## a-TiO₂ (4.1 OH/nm²), MoCl5 adsorbed on a full inhibitor layer of butylphosphonic acid (bound by BuPO3H2 + OH* → PC4H10O3* + H2O; 3.4 per nm²), less one molecule per cell,, 1.46 nm² cell, gas at 10 Pa
transition-state theory on optB88-vdW//r2SCAN+rVV10 results
remark: not checked against measurements; one patch of a glass that a learned potential made; the reference layer relaxed to a lower form; with estimated vibrations
log10 of the equilibrium fractional coverage of the molecular (non-dissociated) precursor state at 400 °C, ignoring its reactions: -5.5

## clean (110) facet of Mo, bis(tert-butylimido)bis(dimethylamido)molybdenum adsorbed on a full inhibitor layer of (dimethylamino)trimethylsilane (bound by SiMe3(NMe2) → SiC5H14N* + ½ H2; 2.0 per nm²), 1.54 nm² cell, gas at 10 Pa
transition-state theory on rev-vdW-DF2//r2SCAN+rVV10 results
remark: not checked against measurements; the inhibitors move aside, over an unknown barrier; with estimated vibrations
log10 of the equilibrium fractional coverage of the molecular (non-dissociated) precursor state at 250 °C, ignoring its reactions: -6.3

## amorphous SiO2 with 4.1 OH per nm², tetrakis(dimethylamido)hafnium adsorbed on a full inhibitor layer of dichlorodimethylsilane (bound by SiMe2Cl2 + H* → SiC2H6Cl* + HCl; 2.8 per nm²), 1.45 nm² cell, gas at 10 Pa
transition-state theory on rev-vdW-DF2//r2SCAN+rVV10 results
remark: not checked against measurements; one patch of a glass that a learned potential made; the slab has a lower form; with estimated vibrations
log10 of the equilibrium fractional coverage of the molecular (non-dissociated) precursor state at 250 °C, ignoring its reactions: -10.2

## amorphous Si3N4 with 4.3 NH2 and 4.3 NH per nm², TiCl4 adsorbed on a full inhibitor layer of acetic acid (bound by AcOH + NH2* → C2H3O2* + NH3; 4.3 per nm²), less one molecule per cell,, 1.16 nm² cell, gas at 10 Pa
transition-state theory on rev-vdW-DF2//r2SCAN+rVV10 results
remark: not checked against measurements; one patch of a glass that a learned potential made; the slab has a lower form; with estimated vibrations
log10 of the equilibrium fractional coverage of the molecular (non-dissociated) precursor state at 250 °C, ignoring its reactions: -1.9

## bare Cu(111), bis(cyclopentadienyl)cobalt adsorbed on a full inhibitor layer of aniline (bound by aniline → C6H6N* + ½ H2; 5.4 per nm²), less one molecule per cell,, 1.48 nm² cell, gas at 10 Pa
transition-state theory on optB88-vdW//r2SCAN+rVV10 results
remark: not checked against measurements; with estimated vibrations
log10 of the equilibrium fractional coverage of the molecular (non-dissociated) precursor state at 250 °C, ignoring its reactions: -4.1

## a-Al₂O₃ (7.2 OH/nm²), MoCl5 adsorbed on a full inhibitor layer of hexanethiol (bound by HexSH + OH* → C6H13S* + H2O; 4.5 per nm²), 1.11 nm² cell, gas at 10 Pa
transition-state theory on r2SCAN+rVV10 results
remark: not checked against measurements; one patch of a glass that a learned potential made; the adsorbed precursor has a lower state, perhaps behind a barrier; the slab has a lower form; with estimated vibrations
log10 of the equilibrium fractional coverage of the molecular (non-dissociated) precursor state at 400 °C, ignoring its reactions: -9.5

## clean (0001) facet of Ru, tricarbonyl(trimethylenemethane)ruthenium adsorbed on a full inhibitor layer of butylamine (bound by BuNH2 → C4H10N* + ½ H2; 2.5 per nm²), 1.57 nm² cell, gas at 10 Pa
transition-state theory on optB88-vdW//r2SCAN+rVV10 results
remark: not checked against measurements; it binds more strongly between the inhibitors; with estimated vibrations
log10 of the equilibrium fractional coverage of the molecular (non-dissociated) precursor state at 250 °C, ignoring its reactions: -6.7

## clean (110) facet of W, Si2Cl6 adsorbed on a full inhibitor layer of (dimethylamino)trimethylsilane (bound by SiMe3(NMe2) → SiC5H14N* + ½ H2; 2.0 per nm²), 1.48 nm² cell, gas at 10 Pa
transition-state theory on rev-vdW-DF2//r2SCAN+rVV10 results
remark: not checked against measurements; it binds more strongly between the inhibitors; with estimated vibrations
log10 of the equilibrium fractional coverage of the molecular (non-dissociated) precursor state at 400 °C, ignoring its reactions: -10.7

## a-Ta₂O₅ (4.7 OH/nm²), tetrakis(tert-butoxo)hafnium adsorbed, 1.27 nm² cell, gas at 10 Pa
transition-state theory on optB88-vdW//r2SCAN+rVV10 results
remark: not checked against measurements; crowded by its periodic images; one patch of a glass that a learned potential made; the slab has a lower form
log10 of the equilibrium fractional coverage of the molecular (non-dissociated) precursor state at 250 °C, ignoring its reactions: 0.0

## bare TiN(100) slab, HfCl4 adsorbed on a full inhibitor layer of acetylacetone (enol) (bound by Hacac → C5H7O2* + ½ H2; 3.4 per nm²), 1.78 nm² cell, gas at 10 Pa
transition-state theory on r2SCAN+rVV10 results
remark: not checked against measurements; with estimated vibrations
log10 of the equilibrium fractional coverage of the molecular (non-dissociated) precursor state at 250 °C, ignoring its reactions: -9.7

## 4H-SiC(0001), with one H on each top Si atom, HfCl4 adsorbed, 0.98 nm² cell, gas at 10 Pa
transition-state theory on ωB97M-V//r2SCAN+rVV10 results
remark: not checked against measurements; on the hexagonally stacked one of this polytype's two terraces
log10 of the equilibrium fractional coverage of the molecular (non-dissociated) precursor state at 250 °C, ignoring its reactions: -9.2

## a-HfO₂ (6.7 OH/nm²), 1,3-dimethylimidazol-2-ylidene adsorbed, 1.19 nm² cell, gas at 10 Pa
transition-state theory on ωB97M-V//r2SCAN+rVV10 results
remark: not checked against measurements; one patch of a glass that a learned potential made
log10 of the equilibrium fractional coverage of the molecular (non-dissociated) precursor state at 250 °C, ignoring its reactions: 0.0

## AlN(0001) slab in which three of every four top aluminum atoms carry NH₂ and the fourth carries NH₃, bis(cyclopentadienyl)ruthenium adsorbed, 1.00 nm² cell, gas at 10 Pa
transition-state theory on HSE06-D3(BJ)//r2SCAN+rVV10 results
remark: not checked against measurements; the polar slab has an unscreened field
log10 of the equilibrium fractional coverage of the molecular (non-dissociated) precursor state at 250 °C, ignoring its reactions: -7.4

## Co native oxide surface model: wurtzite CoO(0001), 5.7 OH/nm², all bridging, MoCl5 adsorbed on a full inhibitor layer of butanethiol (bound by BuSH + OH* → C4H9S* + H2O; 5.7 per nm²), less one molecule per cell,, 1.40 nm² cell, gas at 10 Pa
transition-state theory on rev-vdW-DF2//r2SCAN+rVV10 results
remark: not checked against measurements; it binds more strongly between the inhibitors; its electronic state is in doubt; rates may be too high at low temperature; the adsorbed precursor has a lower state, perhaps behind a barrier; the adsorbed precursor is ionized, so this holds only at about one per cell; this method nearly closes the oxide's gap; with estimated vibrations
log10 of the equilibrium fractional coverage of the molecular (non-dissociated) precursor state at 400 °C, ignoring its reactions: -6.2